CoPdGe2 [P2_1] | DFT-LDA | electronic DOS in a window of about ±0.2 eV centered on the Fermi energy 0.518 states/eV per atom
HfVPtSe6 [P3m1], +2% biaxial strain in the (11-20) plane | PBE+D3(BJ) | electronic DOS in a window of about ±0.2 eV centered on the Fermi energy 0.321 states/eV per atom | spin polarization near EF 65.51 % | largest on-site spin moment 1.367 μB | strain energy per atom 4.009 meV atom⁻¹ | average of the two in-plane principal stresses (tension taken as positive) 1.651 GPa
Al2NP [P-3m1] | DFT-LDA | electronic DOS in a window of about ±0.2 eV centered on the Fermi energy 0.295 states/eV per atom | avg. Fermi velocity vF 9.966 10⁵ m/s
LaBiFe2O6 [R32] | DFT (PBE) | electronic DOS in a window of about ±0.2 eV centered on the Fermi energy 0.497 states/eV per atom | spin polarization near EF -55.98 % | largest on-site spin moment 3.003 μB
Ge3Sn [P3m1] | LDA+SOC | electronic DOS in a window of about ±0.2 eV centered on the Fermi energy 0.103 states/eV per atom
rock-salt scandium monosulphide [Fm-3m] | WC | electronic DOS in a window of about ±0.2 eV centered on the Fermi energy 0.507 states/eV per atom | avg. Fermi velocity vF 7.542 10⁵ m/s
Cr6GaBi [P-6m2] | DFT (PBE) | electronic DOS in a window of about ±0.2 eV centered on the Fermi energy 1.109 states/eV per atom | spin polarization near EF 34.79 % | largest on-site spin moment 0.307 μB
In2PSb [P3m1], -0.5% biaxial strain in the (0001) plane | PBE+D3 | electronic DOS in a window of about ±0.2 eV centered on the Fermi energy 0.048 states/eV per atom
gallium(III) antimonide (GaSb), two-dimensional (2D) nanosheet | DFT (r2SCAN) | electronic DOS in a window of about ±0.2 eV centered on the Fermi energy 0.384 states/eV per atom
L10 NiFe [P4/mmm] | TPSS | electronic DOS in a window of about ±0.2 eV centered on the Fermi energy 0.611 states/eV per atom | avg. Fermi velocity vF 4.765 10⁵ m/s | spin polarization near EF -48.12 % | largest on-site spin moment 2.665 μB; vs expt.: Fe0.5Ni0.5 (alloy, Fm-3m): ordered moment = 2.6 μB (for Fe, neutron diffraction and magnetometry)
RbAgF3 [Pm-3m], +0.5% uniaxial strain along [111] | DFT-LDA | electronic DOS in a window of about ±0.2 eV centered on the Fermi energy 0.257 states/eV per atom | strain energy per atom 0.046 meV atom⁻¹ | σ_uniaxial (tensile > 0) 0.213 GPa
TiNbO4 [I-4m2], -0.8% biaxial strain in the (001) plane | DFT (PBE) | electronic DOS in a window of about ±0.2 eV centered on the Fermi energy 0.599 states/eV per atom | spin polarization near EF 74.33 % | largest on-site spin moment 0.459 μB | strain energy per atom 1.292 meV atom⁻¹ | average of the two in-plane principal stresses (tension taken as positive) -1.881 GPa
Ta2IrAl [Pmmm] | DFT (PBEsol) | electronic DOS in a window of about ±0.2 eV centered on the Fermi energy 0.627 states/eV per atom | avg. Fermi velocity vF 4.153 10⁵ m/s
AuGaSSe [Pmm2] | DFT-LDA | electronic DOS in a window of about ±0.2 eV centered on the Fermi energy 0.156 states/eV per atom | avg. Fermi velocity vF 3.385 10⁵ m/s
SrAl4 [I4/mmm], +3% biaxial strain in the (110) plane, other dimensions held | r2SCAN+D4 | electronic DOS in a window of about ±0.2 eV centered on the Fermi energy 0.254 states/eV per atom
platinum monogermanide (PtGe) [P2_13] | TPSS | electronic DOS in a window of about ±0.2 eV centered on the Fermi energy 0.301 states/eV per atom
CrSe2 [P-3m1] | rVV10 | electronic DOS in a window of about ±0.2 eV centered on the Fermi energy 0.600 states/eV per atom | avg. Fermi velocity vF 3.675 10⁵ m/s | spin polarization near EF 66.70 % | largest on-site spin moment 2.418 μB
Fe2Co3Ni3 [P4mm] | DFT (r2SCAN) | electronic DOS in a window of about ±0.2 eV centered on the Fermi energy 0.642 states/eV per atom | spin polarization near EF -55.36 % | largest on-site spin moment 3.041 μB
RhCuAl2 [P4/mmm] | AM05 | electronic DOS in a window of about ±0.2 eV centered on the Fermi energy 0.295 states/eV per atom | avg. Fermi velocity vF 7.144 10⁵ m/s
SnSbF [P-6m2] | DFT (r2SCAN) | electronic DOS in a window of about ±0.2 eV centered on the Fermi energy 0.428 states/eV per atom | avg. Fermi velocity vF 7.663 10⁵ m/s
PbSiCSn [R3m] | rev-vdW-DF2 | electronic DOS in a window of about ±0.2 eV centered on the Fermi energy 0.376 states/eV per atom | avg. Fermi velocity vF 7.980 10⁵ m/s
Ti2Ga2SnGe [P4mm], -3.6% biaxial strain in the (001) plane, other dimensions held | DFT (PBE) | electronic DOS in a window of about ±0.2 eV centered on the Fermi energy 0.525 states/eV per atom
TiAgAl2 [P4/mmm] | LAK | electronic DOS in a window of about ±0.2 eV centered on the Fermi energy 0.451 states/eV per atom | avg. Fermi velocity vF 4.959 10⁵ m/s
SrBiNO2 [I4/mcm], at 2.5 GPa | DFT (PBEsol) (remark: doubtful) | electronic DOS in a window of about ±0.2 eV centered on the Fermi energy 0.349 states/eV per atom
TaNbC2 [P-6m2], +2.4% biaxial strain in the (10-10) plane, other dimensions held | DFT (PBE) | electronic DOS in a window of about ±0.2 eV centered on the Fermi energy 0.222 states/eV per atom | strain energy per atom 28.35 meV atom⁻¹ | average of the two in-plane principal stresses (tension taken as positive) 16.37 GPa
InAlTe3 [P63/mmc] | DFT-LDA (remark: doubtful) | electronic DOS in a window of about ±0.2 eV centered on the Fermi energy 0.176 states/eV per atom
gold (Au) [Fm-3m], at 2 GPa | DFT (r2SCAN) | electronic DOS in a window of about ±0.2 eV centered on the Fermi energy 0.267 states/eV per atom | avg. Fermi velocity vF 14.22 10⁵ m/s
Pt2SSeTe2 [Pm], -2% biaxial strain in the (001) plane | rev-vdW-DF2 | electronic DOS in a window of about ±0.2 eV centered on the Fermi energy 0.324 states/eV per atom | strain energy per atom 6.921 meV atom⁻¹ | average of the two in-plane principal stresses (tension taken as positive) -2.460 GPa
V2MoRu [Fm-3m] | LDA (VWN)+SOC | electronic DOS in a window of about ±0.2 eV centered on the Fermi energy 0.556 states/eV per atom
ZrMoN2 [P-3m1], +1% biaxial strain in the (11-20) plane | DFT-LDA | electronic DOS in a window of about ±0.2 eV centered on the Fermi energy 0.310 states/eV per atom | strain energy per atom 4.344 meV atom⁻¹ | average of the two in-plane principal stresses (tension taken as positive) 6.520 GPa
alpha-ZrSi [Pnma], +1.5% biaxial strain in the (001) plane | DFT (r2SCAN) | electronic DOS in a window of about ±0.2 eV centered on the Fermi energy 0.242 states/eV per atom | strain energy per atom 7.559 meV atom⁻¹ | average of the two in-plane principal stresses (tension taken as positive) 4.438 GPa
InBPAs [R3m], on the lattice of GaBPAs | DFT (r2SCAN) | electronic DOS in a window of about ±0.2 eV centered on the Fermi energy 0.167 states/eV per atom | avg. Fermi velocity vF 4.093 10⁵ m/s